When atomic N adsorbed on Si0.5Ge0.5(100)-(2×1), with one H on each dimer atom (coverage 0.82 per nm²) is calculated with r2SCAN+rVV10 (remark: one random arrangement of the alloy; at best metastable, as a reacted form is lower in r2SCAN+rVV10; a bond of the surface opens), the net Bader charge on the adsorbate is -1.97 e, the vacuum level shift on adsorption is 0.10 eV and the magnitude of the adsorbate's Hirshfeld spin moment is 0.41 μB.
We ran r2SCAN+rVV10 on SiI4 adsorbed on amorphous SiO2 with 4.1 OH per nm² (coverage 0.69 per nm², intact) (remark: one small patch, and a learned potential made the glass; the surface is metastable, as it has a lower form) and found that its net Bader charge on the adsorbate is 0.10 e and its vacuum level shift on adsorption is -0.06 eV.
We ran r2SCAN+rVV10 on atomic hydrogen on the bare Cu(111) surface (coverage 1.14 per nm²) and found that its net Bader charge on the adsorbate is -0.30 e, its work function change on adsorption is -0.02 eV and its magnitude of the adsorbate's Hirshfeld spin moment is 0.00 μB.
When Mo(CO)6 adsorption on fluorinated β-Ga2O3(010) (2.9 F_t and 8.7 F_br per nm²) (coverage 0.73 per nm², intact) is calculated with r2SCAN+rVV10 (remark: the surface is metastable, as it has a lower form), the net Bader charge on the adsorbate is 0.05 e and the vacuum level shift on adsorption is -0.87 eV.
We ran r2SCAN+rVV10 on the HBr/CoSi2(111) adsorption system, bare substrate with Si-Co-Si trilayer termination (coverage 0.91 per nm², intact) (remark: at best metastable, as a reacted form is lower in r2SCAN+rVV10) and found that its net Bader charge on the adsorbate is -0.07 e and its work function change on adsorption is 0.33 eV.
We ran r2SCAN+rVV10 on (2,4-dimethylpentadienyl)(ethylcyclopentadienyl)ruthenium adsorbed on diamond(100)-(2×1), with one H on each dimer atom (coverage 0.99 per nm², intact) and found that its net Bader charge on the adsorbate is -0.01 e and its vacuum level shift on adsorption is -0.39 eV.
When acetylacetone (enol) adsorbed on GaN(0001), with OH on three in four of the top Ga atoms and H2O on the rest (coverage 0.95 per nm², intact) is calculated with r2SCAN+rVV10 (remark: the slab has an unscreened polarization field; the surface is metastable, as it has a lower form), the net Bader charge on the adsorbate is 0.01 e and the vacuum level shift on adsorption is -0.45 eV.
When SiH4 on the fluorinated anatase TiO2(101) surface, terminal F 5.2 nm⁻², bridging F 5.2 nm⁻² (coverage 0.86 per nm², intact) is calculated with r2SCAN+rVV10, the net Bader charge on the adsorbate is 0.03 e and the vacuum level shift on adsorption is -0.04 eV.